Q: What does DFT (r2SCAN) give for the helium interstitial in Nb₄O₅ (P4₂/nmc)?
A: The binding energy (BE) of one additional He atom is -1.50 eV, the volume occupied by a single inserted He atom is 3.1 Å³ and the ΔM_tot of the cell on adding one He atom is 0.00 μ_B.

Q: What does DFT (r2SCAN) give for the helium interstitial in Y₄C₇ (P2₁/c)?
A: The binding energy (BE) of one additional He atom is -1.58 eV, the volume occupied by a single inserted He atom is 5.0 Å³ and the ΔM_tot of the cell on adding one He atom is 0.00 μ_B.

Task: estimate the DFT (r2SCAN) result for interstitial He in ScPd2Ga (Fm-3m) (remark: in a cell of 16 atoms).
Answer: binding energy (BE) of one additional He atom -3.04 eV and volume occupied by a single inserted He atom 16.6 Å³

Task: estimate the DFT (r2SCAN) result for the helium interstitial in Ti₂SiC MAX phase (remark: sensitive to the k-mesh).
Answer: binding energy (BE) of one additional He atom -3.07 eV

Q: What does DFT (r2SCAN) give for the helium interstitial in Fe₅Pt (Cmmm)?
A: The binding energy (BE) of one additional He atom is -4.26 eV, the volume occupied by a single inserted He atom is 7.5 Å³ and the ΔM_tot of the cell on adding one He atom is 0.50 μ_B.

Q: What does DFT (r2SCAN) give for the helium interstitial in NbP (I4₁md)?
A: The binding energy (BE) of one additional He atom is -3.31 eV, the volume occupied by a single inserted He atom is 4.6 Å³ and the ΔM_tot of the cell on adding one He atom is 0.00 μ_B.